Crystal & Symmetry & Case & Functional & Remark & Result \\
\hline
thorium oxide & Fm-3m & -1% equibiaxial strain in (001) & r2SCAN & doubtful & harmonic average of the effective mass of holes over crystal directions 1.218 m0 \\
Al3P2As & P3m1 & - & MS2 & - & harmonic average of the effective mass of holes over crystal directions 0.355 m0 \\
BaSi6N8 & Imm2 & under +5.4% shear between [001] and [010] & PBEsol & - & harmonic average of the effective mass of holes over crystal directions 1.775 m0; elastic strain energy 8.166 meV/atom; shear stress σ_s 4.051 GPa \\
GaZnInO4 & R3m & under 7.5 GPa & mBJ & - & harmonic average of the effective mass of holes over crystal directions 1.671 m0 \\
K3Cl2I & P-6m2 & under 4 GPa & PBE & - & harmonic average of the effective mass of holes over crystal directions 0.813 m0 \\
sodium tetrafluoroaurate(III) & I4/mcm & - & PBEsol & doubtful & harmonic average of the effective mass of holes over crystal directions 2.180 m0 \\
ScGe2SbTe5 & P3m1 & -1% biaxial strain in the (0001) plane & PBE & - & harmonic average of the effective mass of holes over crystal directions 0.126 m0 \\
GaB3N3P & P3m1 & lattice fixed to that of AlB3N3P & r2SCAN+rVV10 & - & harmonic average of the effective mass of holes over crystal directions 0.558 m0 \\